{"formula": "hydrogen-terminated silicon (111) with one Si-H bond per top-layer atom", "case": "etch step (*Si)3Si• + C2F6(g) → (*Si)3SiF + CF3(CF2)(g) (the dangling bond taking F from C2F6), 1.15 nm² cell", "xc": "transition-state theory on rev-vdW-DF2//r2SCAN+rVV10", "remark": "r2SCAN+rVV10 missed its lab check on barriers; semilocal DFT tends to lower or remove radicals' barriers", "log10 of the rate of crossing the barrier in s⁻¹ (from the gas at 1 Torr, per free site, 25 °C)": -9.6, "log10 of the rate of crossing the barrier in s⁻¹ (from the gas at 1 Torr, per free site, 250 °C)": -4.5, "log10 of the rate of crossing the barrier in s⁻¹ (from the gas at 1 Torr, per free site, 600 °C)": -1.5, "log10 of the rate constant of crossing the barrier in s⁻¹ (from the adsorbed state, 25 °C)": -0.7, "log10 of the rate constant of crossing the barrier in s⁻¹ (from the adsorbed state, 250 °C)": 5.2}
{"formula": "OH-terminated α-cristobalite SiO2(101) with 4.9 OH nm⁻² as single silanols", "case": "reaction O-SiMe2Cl* + NH3 → O-SiMe2(NH2)* + HCl (co-reactant's ligand exchange; following O-H* + SiMe2Cl2 → O-SiMe2Cl* + HCl; the grafted Si is bonded to one O of the surface), 1.63 nm² cell", "xc": "transition-state theory on HSE06-D3(BJ)//r2SCAN+rVV10", "remark": "r2SCAN+rVV10 missed its lab check on barriers; a higher saddle may lie on the way; the products lie above the transition state", "log10 of the rate of crossing the barrier in s⁻¹ (from the gas at 1 Torr, per free site, 100 °C)": -2.7, "log10 of the rate of crossing the barrier in s⁻¹ (from the gas at 1 Torr, per free site, 200 °C)": -1.9, "log10 of the rate of crossing the barrier in s⁻¹ (from the gas at 1 Torr, per free site, 300 °C)": -1.4, "log10 of the rate of crossing the barrier in s⁻¹ (from the gas at 1 Torr, per free site, 400 °C)": -1.0, "log10 of the rate constant of crossing the barrier in s⁻¹ (from the adsorbed state, 100 °C)": -0.6, "log10 of the rate constant of crossing the barrier in s⁻¹ (from the adsorbed state, 200 °C)": 2.0}
{"formula": "F/Ge(100)-(2×1) with F-Ge-Ge-F dimers", "case": "etch step F2(g) → F (on a further Ge and a further Ge) + F (on the site's neighbour Ge), with the surface's Ge-Ge parted (the first reaction of F2 near the Ge-Ge back bond of (*Ge)2(*GeF)GeF), 1.28 nm² cell", "xc": "transition-state theory on rev-vdW-DF2//r2SCAN+rVV10", "remark": "r2SCAN+rVV10 missed its lab check on barriers; another bond may react more easily", "log10 of the rate of crossing the barrier in s⁻¹ (from the gas at 1 Torr, per free site, 250 °C)": 4.6, "log10 of the rate of crossing the barrier in s⁻¹ (from the gas at 1 Torr, per free site, 600 °C)": 4.2}